Crystal & Symmetry & Method & Remark & Total (electronic + ionic) dielectric constant & experiment \\
\hline
TlCsO & P-1 & PBEsol & - & 12 & - \\
wurtzite cadmium sulfide & P63mc & PBEsol & doubtful & 10 & static permittivity 9.5 (single crystal, surface-wave substrate) \\
InScSi2O7 & C2 & LDA & - & 10 & - \\
vacancy-ordered double perovskite cesium hexachlorostannate & Fm-3m & PBEsol & - & 6 & - \\
NbTaLi2O6 & R3 & r2SCAN & - & 37 & - \\
smithsonite (ZnCO3) & R-3c & PBE & - & 11 & static permittivity 9.5 (smithsonite) \\
InGaZnO4 (IGZO) & Imma & PBEsol & - & 12 & - \\
RbCs3F4 & Pm-3m & r2SCAN & - & 10 & - \\
ZnGeHf2O6 & R3 & PBEsol & - & 126 & - \\
MgCdCaO3 & C2/m & r2SCAN & - & 10 & - \\
Zn2Ca3SrN4 & Amm2 & PBEsol & doubtful & 18 & - \\
NaLi5Cl4Br2 & C2/m & PBEsol & - & 25 & - \\
SrLiNaGeS4 & I-4 & PBEsol & - & 11 & - \\
Na8Se3S & Pm-3m & PBEsol & - & 7 & - \\
Zr3Si3N8 & R3 & PBEsol & - & 21 & - \\
PtTiSi & F-43m & PBEsol & doubtful & 23 & - \\